Calculated properties

Q: What does RPBE//r²SCAN+rVV10 give for the reaction Si2H6(g) → SiH3* + SiH3* (dissociative adsorption; SiH3 goes to the In atom and SiH3 to the Sb atom) at two bonded surface atoms (bare In and bare Sb) on clean (110)-oriented InSb surface (lateral cell area of 1.80 nm²) (remark: not checked against measurements)?
A: The adsorption energy before reaction (negative if bound) is 0.21 eV and the reaction energy (from the separated reactants to the product) is 0.08 eV.

Task: estimate the PBEsol on r²SCAN geometries result for palladium interstitial in amorphous W$_2$C (inserted into the largest voids, then relaxed, average over sites) (remark: not checked against measurements; a learned potential made the glass; the glass settled further at some sites; an estimate, as the glass settled further at some sites).
Answer: solution energy (against bulk Pd) 0.68 eV

Q: What does r²SCAN+rVV10 give for the etch step (*Ge)(*GeH)Ge(OH)2 + HF(g) → (*GeH)GeF(OH)2 + *GeH (HF breaking the Ge-Ge back bond; once the site has reacted with 1 H2O) on H-terminated Ge(110) (one H per surface Ge atom) (1.36 nm² slab model) (remark: its k-points omit Γ, so the gap may be too wide)?
A: The calculated gap of the thin slab with its surface states (before the step) is 2.03 eV and the calculated gap of the thin slab with its surface states (with the products adsorbed) is 2.10 eV.

Task: estimate the transition-state theory on PBEsol with r²SCAN+rVV10's prefactor result for a single V adatom on Cu(110) (remark: the same calculation in r2SCAN+rVV10 missed its lab check on barriers; the adatom is metastable, as it's lower once it enters or rearranges the surface).
Answer: rate per path of hopping in the second easiest direction (25 °C) 2e-14 s⁻¹, rate per path of hopping in the second easiest direction (100 °C) 3.9e-09 s⁻¹, rate per path of hopping in the second easiest direction (250 °C) 0.0043 s⁻¹ and rate per path of hopping in the second easiest direction (400 °C) 9.7 s⁻¹

Q: What does PBEsol ΔSCF on HSE06 geometries give for an added F atom (bonded to 1 Ga at 1.97 Å, 1 Zn at 2.14 Å and 1 In at 2.21 Å; 3.0 Å into the amorphous InGaZnO4 from the interface) at an O vacancy with added H and F (charge +2; 2.9 Å into the amorphous InGaZnO4 from the interface) in a stack of amorphous InGaZnO$_4$ with an amorphous SiO$_2$ overlayer (remark: atoms' shifts narrowly missed their lab check; one small model of the interface; includes a wider rearrangement of the stack)?
A: The core-level F 1s binding energy (from the valence band maximum of amorphous InGaZnO4, calibrated to one measured line) is 684.15 eV.

Task: estimate the HSE06-D3(BJ)//r²SCAN+rVV10 result for the reaction Ga(C2H5)3(g) → Ga(C2H5)2* + C2H5* (dissociative adsorption) at two atoms of one trimer (bare As and bare As) on clean InAs(111)B-2×2 (1.92 nm² cell) (remark: not checked against measurements; other bonds change too).
Answer: reaction energy (from the separated reactants to the product) -0.42 eV

Task: estimate the PBEsol ΔSCF on r²SCAN+rVV10 geometries result for a surface O atom (bonded to H and 3 Hf; donating an H bond to Cl; 1.2 Å below the adsorbate-free surface's top heavy atom) beside reacted WCl6 (split into Cl5W (on Hf and O) and Cl (on Hf)) on hydroxylated monoclinic HfO2(-111), with 2.3 terminal OH and 2.3 bridging OH per nm² (coverage 0.76 per nm²) (remark: its lab check passed, but had no case like this; other products may be lower).
Answer: core-level O 1s binding energy (from the vacuum level of the adsorbate-free surface, calibrated to one measured line) 536.93 eV and core-level O 1s binding-energy shift (relative to the substrate's own line) 1.59 eV

Q: What does PBEsol on r²SCAN geometries give for Y on Al's site in Ru2Al3 (I4/mmm) (the lowest of the inequivalent sites) (remark: not checked against measurements)?
A: The solution energy (against bulk Y and bulk Al) is 1.36 eV.

Q: What does ωB97M-V//ωB97X-D3(BJ) give for the gas-phase dissociative ionization e⁻ + AsMe2(SMe) → AsMe2 + SMe⁺ (rearranged) + 2 e⁻ (remark: not checked against measurements)?
A: The thermochemical threshold energy at 0 K is 10.44 eV.

Task: estimate the rev-vdW-DF2//r²SCAN+rVV10 result for the reaction Al* + F* + CF3COOH(g) → Al(CF3COO)* + HF(g) at the added Al atom (originally bonded to 5 F) on α-AlF$_3$(01$\bar{1}$2) with an added AlF$_3$ monomer (A = 1.92 nm² per surface cell) (remark: not checked against measurements; a state may be metastable).
Answer: reaction energy of the ligand's uptake -0.14 eV

Q: What does PBEsol (partly with r²SCAN force constants) + T-matrix and Boltzmann transport give for interstitial Cl in wurtzite GaN (P63mc) (charge +1, no free-carrier scattering, 1e20 defects/cm³) (remark: the same calculation in r2SCAN missed its lab check on dopants that give free carriers; the defect's scattering is probably a little low)?
A: The lattice thermal conductivity at 300 K (perpendicular to c) is 73.5 W/(m K) and the lattice thermal conductivity at 300 K (along c) is 67.6 W/(m K).

Q: What does HISS give for Au on Hf's site in HfZrO4 (Pc) (net spin 0 μB at charge -1 and 1 μB at charge -2) (remark: such values missed their lab check)?
A: The vertical emission energy if radiative (electron capture at charge -1) is 1.48 eV and the vertical photoionization energy (electron release from charge -2) is 4.42 eV.

Q: What does r²SCAN+rVV10 give for the reaction O-H* + O-Mg(OH)* → (O)2Mg* + H2O (condensation; following O-H* + MgCp2 → O-Mg(C5H5)* + CpH and then O-Mg(C5H5)* + H2O → O-Mg(OH)* + CpH; the grafted Mg is bonded to one O and two OH of the surface) on hydroxylated MgO(111), with 13.1 bridging OH per nm² (lateral cell size 0.91 nm²) (remark: other bonds change too)?
A: The zero-point correction to the reaction energy (to the separated products) is -0.04 eV.

Task: estimate the r²SCAN+rVV10 result for Sr single atom on freestanding 1H-MoS$_2$ (monolayer) with a 21.8° tilt grain boundary of 5-7 dislocation cores and S-S bonds (at its adsorption site) (remark: this method missed its lab check).
Answer: distance from the sheet's mid-plane 3.24 Å

Q: What does r²SCAN give for interstitial F in a stack of monoclinic ZrO2(010) between TiN(001) electrodes with 5.5 more O per nm² (2.4 Å inside the electrode from interface 1, 9.2×10¹³ per cm²) (remark: one site in one model; the defect moves or rebonds away from this site)?
A: The length of the F atom's shortest bond, to Ti is 2.120 Å and the Bader charge of the F atom is -0.86 e.

Task: estimate the r²SCAN+rVV10 result for an O vacancy near the o-Hf$_{0.5}$Zr$_{0.5}$O$_2$(100)/a-Al$_2$O$_3$ interface (5.9 Å into the orthorhombic Hf0.5Zr0.5O2 from interface 1, total charge 0, reaction: among the atoms of the O vacancy + H2, a step that breaks Zr-H and Hf-H and forms Hf-H) (remark: one path at one site in one model; not checked against measurements).
Answer: energy of the final state relative to the neutral site alone and H2 in the gas -1.30 eV

Q: What does HSE give for vanadium (V, which isn't a vacancy) on Zn's site in wurtzite ZnO (P63mc) (charge +1, spin 1, about C3v symmetry, nucleus: O with 1 V at 1.92 Å and 3 Zn at 2.02 Å, 1.92 Å from the atom with the most spin)?
A: The principal ¹⁷O hyperfine value (smallest in size) is 0.49 MHz, the principal ¹⁷O hyperfine value (middle in size) is 0.49 MHz, the principal ¹⁷O hyperfine value (largest in size) is 6.83 MHz and the core-polarization part of the isotropic ¹⁷O hyperfine coupling is 1.00 MHz.

Task: estimate the harmonic transition-state theory on rev-vdW-DF2 result for the dissociation of adsorbed N$_2$H$_4$ into adsorbed NH$_2$NH and H on Ru(10$\bar{1}$5) at an EtCp precoverage of 1.8 nm⁻² (lateral cell area: 1.69 nm²) (remark: this method missed its lab check on clean surfaces' barriers; any barrier to entering the layer is left out).
Answer: log10 of the reaction probability per collision from the gas (300 °C, if the layer doesn't block it) 0.0

Task: estimate the rev-vdW-DF2 result for an ordered monolayer of the amine C6H7N (R-NH2 → RNH2*, R = phenyl) on bare Al(111) (4.15 molecules per nm², 2 per cell) (remark: this kind of calculation missed its lab check; not every molecule is bonded to the surface).
Answer: monolayer thickness (from the uncoated surface's top atom to the molecules', not counting H) 5.9 Å

Task: estimate the ωB97X-D3(BJ) result for gaseous SiI(OCH3)3.
Answer: dipole moment 0.32 D

Q: What does PBEsol ΔSCF on r²SCAN+rVV10 geometries give for a Cl atom (bonded to Al; accepting an H bond from O) of intact adsorbed AlMe2Cl on AlN(10-10), with one OH on each top Al and one H on each top N (coverage 1.08 per nm²) (remark: not checked against measurements; the surface is metastable, as it has a lower form)?
A: The core-level Cl 2p3/2 binding-energy shift (relative to Cl bonded to Al in gaseous AlMe2Cl) is -1.94 eV.

Task: estimate the r²SCAN on HSE06 geometries result for a complex of C replacing O and C replacing O in beta-gallium sesquioxide (charge +1, spin 1/2, on the O site with 3 Ga at a mean 1.91 Å and the O site with 3 Ga at a mean 1.91 Å, about Ci symmetry, nucleus: Ga with 5 O at 1.94 to 2.11 Å and 1 C at 2.13 Å, 2.13 Å from the atom with the most spin, mean of 2 alike) (remark: the isotropic part lacks core polarization; in a test radical the isotropic part was over 25% off the all-electron value).
Answer: isotropic ⁶⁹Ga hyperfine coupling a 621 MHz and axial ⁶⁹Ga hyperfine coupling b (A∥ = a + 2b) 24.9 MHz

Q: What does HSE give for Ga-site Mg with added H close to the a-HfO$_2$/a-InGaZnO$_4$ interface (depth in a-InGaZnO$_4$ = 3.1 Å, relative to interface 1) (remark: one site in one model; involves a charge at which the stack's own anions bond to each other; its depth differs with its charge; this method missed its lab check)?
A: The transition level above valence band of amorphous InGaZnO4 (+2/0) is 1.46 eV.

Task: estimate the HISS result for a near-interface Si dangling bond with three Si back-bonds at HfSiO$_4$/Si(001) (0.5 Å into the Si from interface 2, the lower (001) face of Si against HfSiO4, total charge 0, reaction: Si-H + HF → Si-F + H2) (remark: one path at one site in one model; not checked against measurements).
Answer: forward barrier 1.64 eV, reverse barrier 2.09 eV and reaction energy (final less initial state) -0.44 eV

Q: What does HSE06 on r²SCAN geometries give for an O atom (bonded to 1 Ga and 2 Zn; 3.65 Å from the defect) at an O vacancy holding two H (charge +2; as one H on metal and a hydroxyl; the missing O was bonded to 2 In and 2 Zn; nearest metals In at 1.9 Å, Zn at 2.1 Å, Zn at 2.2 Å, Ga at 3.1 Å and In at 3.2 Å) in a-In–Ga–Zn–O with cation ratio In:Ga:Zn = 1:1:4 (remark: such values missed their lab check; a learned potential made the glass)?
A: The quadrupole coupling C_Q of ¹⁷O is 5.30 MHz.

Q: What does transition-state theory on r²SCAN+rVV10 give for the reaction H2O → OH* + H* (dissociative adsorption) on unpassivated Ag(111) surface (lateral cell area of 1.15 nm²) (remark: this method missed its lab check on barriers)?
A: The log10 of the rate of crossing the barrier in s⁻¹ (from the gas at 1 Torr, per free site, 100 °C) is -12.3, the log10 of the rate of crossing the barrier in s⁻¹ (from the gas at 1 Torr, per free site, 200 °C) is -9.1, the log10 of the rate of crossing the barrier in s⁻¹ (from the gas at 1 Torr, per free site, 300 °C) is -6.9, the log10 of the rate of crossing the barrier in s⁻¹ (from the gas at 1 Torr, per free site, 400 °C) is -5.3, the log10 of the rate constant of crossing the barrier in s⁻¹ (from the adsorbed state, 100 °C) is -7.7 and the log10 of the rate constant of crossing the barrier in s⁻¹ (from the adsorbed state, 200 °C) is -3.6.

Task: estimate the transition-state theory on rev-vdW-DF2 on r²SCAN+rVV10 geometries result for one Ne atom in SnO$_2$ glass (remark: not checked against measurements; a learned potential made the glass; uncertain by an order of magnitude or more; a real film may be far more permeable).
Answer: log10 of the permeability in mol/(m s Pa) (dilute gas, 25 °C, median over 5 cells) -64.2, log10 of the permeability in mol/(m s Pa) (dilute gas, 200 °C, median over 5 cells) -45.6 and log10 of the permeability in mol/(m s Pa) (dilute gas, 400 °C, median over 5 cells) -36.2

Q: What does LC-ωPBE-D3(BJ)/SMD//B3LYP-D4 give for wet-chemical scission of the germanium silicate model compound GeF$_3$–OSi(OH)$_3$ at its Ge–O linkage by HF combined with H$_3$O⁺ in aqueous medium (3 extra explicit H2O, [preassociated etchant] = 1 M, associative mechanism) (remark: this method missed its lab check; the change with temperature is unreliable)?
A: The log10 of the Eyring rate per bond in s⁻¹ (80 °C, 1 mol/L of preassociated etchant) is 6.4.

Task: estimate the harmonic transition-state theory on optB88-vdW//rev-vdW-DF2 result for the reaction Rh(cod)(Cp)* + O* → Rh(Cp)* + cyclo[CH(O)CH2CH2CHCHCH2CH2CH]* on Rh(111) precovered with 5.1 O per nm² (1.57 nm² cell, cod: 1,5-cyclooctadiene) (remark: the same calculation in rev-vdW-DF2 missed its lab check on clean surfaces' barriers; the barrier may be too high, as the path starts above the reactants' lowest state; only an estimate, as no saddle converged; may be too fast, as any rise to the separated fragments isn't counted).
Answer: log10 of the forward rate constant in s⁻¹ (200 °C, per site at unit coverages) -17.2, log10 of the forward rate constant in s⁻¹ (300 °C, per site at unit coverages) -12.0 and log10 of the forward rate constant in s⁻¹ (400 °C, per site at unit coverages) -8.3

Task: estimate the r²SCAN+rVV10 result for one Ne atom in LaAlO$_3$ glass (lowest-energy solute site in one amorphous cell, centred 2.4 Å from the nearest atom of the solute-free host, minimum solute–host separation r(Ne–O) = 2.60 Å) (remark: not checked against measurements; a learned potential made the glass).
Answer: solution energy (from the free gas, negative if bound) 0.16 eV and zero-point correction to the solution energy 0.03 eV

Task: estimate the r²SCAN+rVV10 result for a (110) slab in vacuum with 4 cation layers cleaved from bulk α-PbO$_2$-type GeO$_2$ (space group Pbcn) (indices for (a, b, c) = (4.3, 5.3, 4.8) Å, 3 H$_2$O(ads) per 33 Å² on each side) (remark: not checked against measurements).
Answer: mean cation Bader charge in cation layer 1 (counted from the surface, mean of both faces) 2.58 e and mean cation Bader charge in cation layer 2 (counted from the surface, mean of both faces) 2.59 e

Q: What does r²SCAN give for InGaZnO4 (R3m) with H on 1% of the O sites (4.9×10²⁰ cm⁻³) (crystal with Ga and Zn in separate layers, periodic array of neutral dopants, site beside 1 Ga and 3 Zn, at the undoped r2SCAN lattice, no spin-orbit coupling) (remark: the same calculation in HSE06 missed its lab check)?
A: The Fermi level above the valence band edge is 2.557 eV, the rise of the absorption edge is 0.815 eV, the optical effective mass of the electrons is 0.380 m_e and the unscreened plasma energy is 1.33 eV.